Calculated properties

Within DFT-LDA, Sc4In2AlN7 (#44) is found to have a computed widest DOS gap near the Fermi level EF of 1.130 eV and a computed E_gap (HOMO-LUMO) of 1.130 eV.
the (100) TaNiGa surface (#107) (11.4 Å film) was studied in r2SCAN meta-GGA, where its work function Φ equals 4.1 eV.
Within HSEsol+SOC, the (010) CdGeN2 surface (#33) (6.9 Å film) (remark: doubtful: it includes the strain energy of another functional's geometry) is found to have a surface formation energy of 1.7 J/m².
Phosphorus replacing silicon (PSi) (site 3 of 7) in Si13C (#44) (3.85% P) was studied in HSE06 hybrid DFT, where its computed E_gap (HOMO-LUMO) equals 0.000 eV.